DFT results

Formula  Symmetry  System  Theory  Remark  Result
Ir3PtCu4  C2/m  -  vdW-DF2  -  density of states N(E) averaged over approximately E_F ± 0.4 eV 1.097 states/eV per atom
Ag2SiTe3  P21/c  (010) surface, 7.3 Å film  EV93  -  ionization potential (IP) 4.6 eV
AuCsTe2Se(110) surface  C2/c, No. 15  11.6 Å thin film  LDA  doubtful: it includes the strain energy of another functional's geometry  E_surf 0.2 J m-2
AuV8(100) surface  I4/mmm, No. 139  17.7 Å thin film  HSE06  -  calculated E_g 0.0 eV
PtBaGe3  I4mm, No. 107  Cu atom occupying a Pt lattice site (Cu_Pt), 1 out of 5  HSE06  -  substitution energy 1.7 eV
Cd2Zn2RhY  Imm2, No. 44  -  PBEsol  -  mass density 8.669 g/cm^3; avg. NN distance r_NN 2.726 angstrom; lattice parameter a 5.189 angstrom; lattice constant b 5.461 angstrom; c 7.400 angstrom; mean Zn–neighbor distance (6 nearest neighbors) 2.625 angstrom
HfNb2VC4  I4/mmm  -  MACE-MPA-0 (machine-learned potential)  without LO-TO splitting  highest-frequency Γ mode without LO–TO splitting 619 cm⁻¹
Zr2HfS6(11-20) surface  P-3m1, No. 164  4.7 Å thin film  MACE-MPA-0 (machine-learned potential)  -  E_surf 0.1 J m-2
CsCl-type ruthenium monosilicide  -  Cu atom occupying a Si lattice site (Cu_Si), 1 out of 16  HSE06  doubtful  substitution energy 1.1 eV
Ga4Pd3IrY2  P-4m2, No. 115  Si atom occupying a Ga lattice site (Si_Ga) (site 2 of 3), 1 out of 12  HSE06  -  substitution energy -0.1 eV
FeBaSi3  I4mm, No. 107  neutral vacancy on the Fe sublattice (V_Fe), 25-atom supercell, referenced to the pure elements  PBEsol  -  E_form 0.2 eV
MoWS2Te2  Pm, No. 6  nanosheet, 1L nanosheet  HSE06  doubtful: it includes the strain energy of another functional's geometry  E_f -0.6 eV atom⁻¹
ZrHf7N8  P-1, No. 2  neutral vacancy on the Hf sublattice (V_Hf) (site 4 of 4), calculated in a cell of 32 atoms  r2SCAN  -  density of states N(E) averaged over approximately E_F ± 0.4 eV 0.241 states/eV per atom
AlAuS2(10-10) surface  R-3m, No. 166  10.2 Å thin film  HSE06  -  ionization potential (IP) 6.0 eV
Sn3Nb10Ta2As  Pmmm, No. 47  -  HSE06  -  density of states N(E) averaged over approximately E_F ± 0.4 eV 0.750 states/eV per atom
TlF3 (thallium(III) fluoride)  Pnma, No. 62  (010) surface plane, 7.1 Å thin film  r2SCAN  -  ionization potential (IP) 10.1 eV
HfGe2Si3N8  C2/m  neutral Ge-on-Si antisite (4-fold site), 56-atom cell, from the pure elements  AM05  doubtful: it includes the strain energy of another functional's geometry  E_form 2.0 eV
Ni5GeS2  I4/mmm, No. 139  Br atom occupying a S lattice site (Br_S), 1 out of 8  LDA  doubtful  total magnetization of the cell 0.004 μ_B
GaZnAgTe3(010) surface  Cm, No. 8  4.3 Å thin film  PBEsol  -  calculated E_g 1.7 eV
CuAgSrSi2  I-4m2, No. 119  -  LDA  -  density of states N(E) averaged over approximately E_F ± 0.4 eV 0.322 states/eV per atom
Lu2Ba3O6(101) surface  I4/mmm, No. 139  12.6 Å thin film  EV93  -  electron affinity (EA) 1.4 eV
IrPdNi4Ge4Si2  I4mm  -  vdW-DF-cx  -  calculated E_g 0.0 eV
VOBr2 (vanadium oxydibromide)  Immm, No. 71  -  r2SCAN+rVV10  -  total magnetic moment per atom 0.2 Bohr magnetons per atom
Sc2S2Te(010) surface  Immm, No. 71  12.6 Å thin film  LDA  doubtful: it includes the strain energy of another functional's geometry  E_surf 0.5 J m-2